First-principles data

At the r²SCAN level, an O atom (bonded to 1 In and 2 Ga at 1.83 to 2.15 Å) in amorphous ternary oxide containing indium and gallium in a mole ratio of 1 to 2 (non-defective cell, melt-quench realization 2) (remark: such values missed their lab check; a learned potential made the glass) shows a quadrupole coupling C_Q of ¹⁷O of 6.25 MHz and a field-gradient asymmetry η of 0.16.

According to r²SCAN, an O atom (bonded to 1 In, 1 Ga and 1 Zn; 2.73 Å from the defect) at interstitial H (charge +1; as a hydroxyl; nearest metals Ga at 2.4 Å, Zn at 2.4 Å, Ga at 2.6 Å, In at 2.9 Å and Ga at 3.1 Å) in amorphous InGaZnO_x (In/Ga/Zn molar ratio 1/3/6) (remark: such values missed their lab check; a learned potential made the glass) has a quadrupole coupling C_Q of ¹⁷O of 5.45 MHz and a field-gradient asymmetry η of 0.65.

At the LAK on r2SCAN geometries level, an O atom (bonded to 1 In, 2 Ga and 1 Zn; 3.27 Å from the defect) at interstitial H (charge -1; as H on metal; nearest metals Ga at 1.5 Å, Zn at 2.7 Å, Ga at 2.8 Å, Ga at 3.0 Å and In at 3.0 Å) in low-density amorphous InGaZnO$_{4}$ (5.24 g/cm³) (remark: such values missed their lab check; a learned potential made the glass; usually not the lowest form at this charge) shows a quadrupole coupling C_Q of ¹⁷O of 4.25 MHz.

According to HSE06 on r2SCAN geometries, an O atom (bonded to 4 In; 3.58 Å from the defect) at interstitial H (charge +1; as a hydroxyl; nearest metals In at 2.6 Å, In at 2.7 Å, In at 2.7 Å, Ga at 2.9 Å and In at 3.0 Å) in amorphous InGaZnO_x (In/Ga/Zn molar ratio 10/1/1) (remark: such values missed their lab check; a learned potential made the glass) has a quadrupole coupling C_Q of ¹⁷O of -2.83 MHz.

At the HSE06 on r2SCAN geometries level, an O atom (bonded to 2 In and 2 Zn; 3.06 Å from the defect) at interstitial H (charge -1; as H on metal; nearest metals Zn at 1.7 Å, Zn at 1.7 Å, Zn at 2.7 Å, In at 2.9 Å and Zn at 3.0 Å) in amorphous In-Ga-Zn oxide (In:Ga:Zn = 1:1:2) (remark: such values missed their lab check; a learned potential made the glass; usually not the lowest form at this charge) shows a quadrupole coupling C_Q of ¹⁷O of -3.71 MHz.

According to r²SCAN, an O atom (bonded to 4 In; 3.91 Å from the defect) at interstitial H (charge +1; as a hydroxyl; nearest metals Zn at 2.5 Å, Zn at 2.7 Å, Zn at 2.8 Å, In at 2.9 Å and Ga at 3.6 Å) in amorphous InGaZnO_x (In/Ga/Zn molar ratio 4/2/3) (remark: such values missed their lab check; a learned potential made the glass) has a quadrupole coupling C_Q of ¹⁷O of 1.53 MHz and a field-gradient asymmetry η of 0.77.

According to HSE06 on r2SCAN geometries, an O atom (bonded to 2 Ga and 1 Zn; 2.57 Å from the defect) at an O vacancy holding one H (charge +1; as H on metal; the missing O was bonded to 2 In, 1 Ga and 1 Zn; nearest metals Ga at 1.7 Å, In at 2.1 Å, In at 2.6 Å, Zn at 2.6 Å and Ga at 3.7 Å) in amorphous InGaZnO_x (In/Ga/Zn molar ratio 1/3/2) (remark: such values missed their lab check; a learned potential made the glass) has a quadrupole coupling C_Q of ¹⁷O of 4.59 MHz.

According to LAK on r2SCAN geometries, an O atom (bonded to 1 In and 2 Ga; 3.57 Å from the defect) at interstitial H (charge -1; as H on metal; nearest metals Ga at 1.7 Å, In at 2.0 Å, Ga at 2.7 Å, In at 3.3 Å and In at 3.3 Å) in amorphous ternary oxide containing indium and gallium in a mole ratio of 1 to 1 (remark: such values missed their lab check; a learned potential made the glass; usually not the lowest form at this charge) has a quadrupole coupling C_Q of ¹⁷O of 5.62 MHz.

According to LAK on r2SCAN geometries, an O atom (bonded to 3 In and 1 Zn; 2.95 Å from the defect) at an O vacancy holding one H (charge -1; as H on metal; the missing O was bonded to 3 In and 1 Zn; nearest metals In at 1.8 Å, In at 2.0 Å, Zn at 2.1 Å, In at 3.2 Å and In at 3.4 Å) in amorphous ternary oxide containing indium and zinc in a mole ratio of 2 to 1 (remark: such values missed their lab check; a learned potential made the glass; it may ionize in a larger cell; metals trap two of the electrons, and in HSE06 such forms are almost never as stable as charge +1; includes a lasting rearrangement of the glass) has a quadrupole coupling C_Q of ¹⁷O of 2.11 MHz.

At the LAK on r2SCAN geometries level, an O atom (bonded to 3 In and 1 Ga; 3.01 Å from the defect) at an O vacancy holding one H (charge +1; as H on metal; the missing O was bonded to 3 In; nearest metals In at 2.0 Å, In at 2.1 Å, In at 2.2 Å, In at 3.2 Å and Ga at 3.6 Å) in amorphous InGaZnO_x (In/Ga/Zn molar ratio 3/1/1) (remark: such values missed their lab check; a learned potential made the glass) shows a quadrupole coupling C_Q of ¹⁷O of -2.74 MHz.

According to LAK on r2SCAN geometries, an O atom (bonded to 3 In and 1 Zn; 2.80 Å from the defect) at an O vacancy (charge 0; the missing O was bonded to 4 In; nearest metals In at 1.7 Å, In at 1.9 Å, In at 2.1 Å, In at 2.6 Å and Zn at 3.2 Å) in amorphous InGaZnO_x (In/Ga/Zn molar ratio 5/1/3) (remark: such values missed their lab check; a learned potential made the glass; it may ionize in a larger cell) has a quadrupole coupling C_Q of ¹⁷O of 2.13 MHz.

At the r²SCAN level, an O atom (bonded to 3 In and 1 Ga; 3.76 Å from the defect) at interstitial H (charge -1; as a hydroxyl; nearest metals Ga at 2.6 Å, In at 2.6 Å, Ga at 2.6 Å, In at 2.7 Å and Ga at 3.1 Å) in amorphous InGaZnO_x (In/Ga/Zn molar ratio 2/2/1) (remark: such values missed their lab check; a learned potential made the glass; it may ionize in a larger cell; metals trap two of the electrons, and in HSE06 such forms are almost never as stable as charge +1) shows a quadrupole coupling C_Q of ¹⁷O of 3.62 MHz and a field-gradient asymmetry η of 0.27.

At the HSE06 on r2SCAN geometries level, an O atom (bonded to 1 In and 3 Zn; 3.64 Å from the defect) at an O vacancy holding one H (charge +1; as H on metal; the missing O was bonded to 3 In; nearest metals In at 2.1 Å, In at 2.2 Å, In at 2.9 Å, In at 3.5 Å and Zn at 3.6 Å) in amorphous In-Zn oxide (In:Zn = 1:5) (remark: such values missed their lab check; a learned potential made the glass) shows a quadrupole coupling C_Q of ¹⁷O of 2.94 MHz.

At the r²SCAN level, an O atom (bonded to 3 In; 3.02 Å from the defect) at an O vacancy (charge 0; the missing O was bonded to 1 In, 1 Ga and 1 Zn; nearest metals Ga at 1.4 Å, In at 1.8 Å, Zn at 2.0 Å, In at 3.6 Å and In at 3.8 Å) in amorphous In-Ga-Zn oxide (In:Ga:Zn = 2:1:1) (remark: such values missed their lab check; a learned potential made the glass) shows a quadrupole coupling C_Q of ¹⁷O of 4.98 MHz and a field-gradient asymmetry η of 0.08.

According to r²SCAN, an O atom (bonded to 4 Zn; 3.28 Å from the defect) at an O vacancy (charge 0; the missing O was bonded to 4 Zn; nearest metals Zn at 1.5 Å, Zn at 1.5 Å, Zn at 1.8 Å, Ga at 2.9 Å and Zn at 3.0 Å) in amorphous Ga-Zn oxide (Ga:Zn = 1:2) (remark: such values missed their lab check; a learned potential made the glass) has a quadrupole coupling C_Q of ¹⁷O of 1.62 MHz and a field-gradient asymmetry η of 0.37.

According to r²SCAN, an O atom (bonded to 4 Zn; 3.86 Å from the defect) at an O vacancy holding two H (charge 0; as two H on metals; the missing O was bonded to 1 Ga and 2 Zn; nearest metals Zn at 1.8 Å, Zn at 1.9 Å, Ga at 2.4 Å, Zn at 3.3 Å and Ga at 3.3 Å) in amorphous InGaZnO_x (In/Ga/Zn molar ratio 1/1/4) (remark: such values missed their lab check; a learned potential made the glass; the sign means little, as η is near 1) has a quadrupole coupling C_Q of ¹⁷O of 2.35 MHz and a field-gradient asymmetry η of 0.93.